cubic perovskite SrTaO3 (Pm-3m) was studied in r2SCAN, where its volume per atom equals 13 A^3/atom.
Within PBE, β-indium(I) chloride is found to have a ΔEf of -0.9 eV atom⁻¹. In experiments on InCl (P213), the formation enthalpy is -186.2 kJ/mol, or -0.9649 eV/atom (298.15 K).
LiCuMnSe2 (P3m1) was studied in r2SCAN, where its density equals 4.96 g/cm³ and its crystal binding energy relative to isolated atoms equals 3.58 eV atom⁻¹.
Within r2SCAN+rVV10, Nb2Pb15S3 (P-6m2) is found to have a net spin moment of 0.0 μB per atom.
chromium vanadate (Pnma) was studied in a study of an altermagnet's splitting in HSE06 (with r2SCAN+U's k-mesh correction) (remark: from a coarse k-mesh), where its HSE06-calculated average altermagnetic (AM) splitting of opposite-spin bands equals 0.019 eV.
Within DD-RSH-CAM with spin-orbit coupling, HfGeO4 (I41/a) is found to have a calculated difference between the lowest direct and fundamental band gaps (E_dir − Eg) in DD-RSH-CAM of 0.09 eV.
Within r2SCAN, NdMg2Pt3Ga3 (Amm2) is found to have a density of 9.97 g/cm³, an energy relative to competing phases of 69 meV atom⁻¹ and an electronic DOS g(EF) of 0.35 per eV per atom.
MnVF4 (P2) was studied in r2SCAN+U, where its density equals 4.01 g/cm³.